Computed values

With DFT (r2SCAN), we obtain for BiCu2NpO2S2 [P4mm] a cohesive energy of 4.66 eV/atom and a density of 8.66 g/cm³.

Calculations on Ba3Sr2Pt [Immm] with DFT (r2SCAN) yield a cohesive energy of 2.93 eV/atom, a states at Fermi level of 0.71 per eV per atom, an unenhanced Sommerfeld coefficient of 10.02 mJ/(mol K²) and a density of 4.05 g/cm³.

With DFT (r2SCAN), we obtain for BaLa2Pt [R3m] a cohesive energy of 4.52 eV/atom, a states at Fermi level of 0.80 per eV per atom, an unenhanced Sommerfeld coefficient of 7.60 mJ/(mol K²), a density of 6.08 g/cm³ and a formation energy with spin-orbit coupling of -0.614 eV/atom.

With DFT (r2SCAN), we obtain for BaSr3Ca3 [R-3] a cohesive energy of 1.96 eV/atom, a states at Fermi level of 0.44 per eV per atom, an unenhanced Sommerfeld coefficient of 7.28 mJ/(mol K²) and a density of 2.36 g/cm³.

Calculations on NaSr2AmTi4O12 [P-42m] with DFT (r2SCAN) yield a cohesive energy of 6.28 eV/atom and a density of 5.89 g/cm³.

Calculations on Rb4UPu3S8 [R-3m] with r²SCAN+rVV10 yield a cohesive energy of 4.73 eV/atom and a density of 5.73 g/cm³.

Calculations on CsYb2F7 [Cmmm] with DFT (r2SCAN) yield a cohesive energy of 5.02 eV/atom and a density of 5.96 g/cm³.

With DFT (r2SCAN), we obtain for RbEuTiO4 [P4/nmm] a cohesive energy of 5.69 eV/atom and a density of 5.78 g/cm³.

With DFT (r2SCAN), we obtain for spinel FeCr2S4 [Fd-3m] a cohesive energy of 4.29 eV/atom and a density of 3.86 g/cm³. Experiment gives it a density of 3.81 g/cm³ (daubreelite, spinel).

With DFT (r2SCAN), we obtain for Ba4Sr3Ag [P4/mmm] a cohesive energy of 2.13 eV/atom, a states at Fermi level of 0.59 per eV per atom, an unenhanced Sommerfeld coefficient of 11.20 mJ/(mol K²) and a density of 3.51 g/cm³.

With DFT (r2SCAN), we obtain for Ca3Ni6Sn2 [Im-3m] a cohesive energy of 3.94 eV/atom, a states at Fermi level of 0.70 per eV per atom, an unenhanced Sommerfeld coefficient of 18.0 mJ/(mol K²), a density of 6.16 g/cm³ and a formation energy with spin-orbit coupling of -0.239 eV/atom.

With DFT (r2SCAN), we obtain for BaLa2Rh [R3m] a cohesive energy of 4.28 eV/atom, a states at Fermi level of 0.75 per eV per atom, an unenhanced Sommerfeld coefficient of 7.04 mJ/(mol K²) and a density of 5.36 g/cm³.

Calculations on Cs2KU2S7 [Cmcm] with r²SCAN+rVV10 yield a cohesive energy of 4.55 eV/atom and a density of 4.53 g/cm³.

Calculations on Ba3NpRe2N8 [P-3m1] with DFT (r2SCAN) yield a cohesive energy of 5.62 eV/atom and a density of 7.54 g/cm³.

Calculations on Na2PaGeSe4 [P2/m] with r²SCAN+rVV10 yield a cohesive energy of 4.20 eV/atom and a density of 5.47 g/cm³.

Calculations on LaCu2PuO2Se2 [P4mm] with DFT (r2SCAN) yield a cohesive energy of 5.31 eV/atom and a density of 8.23 g/cm³.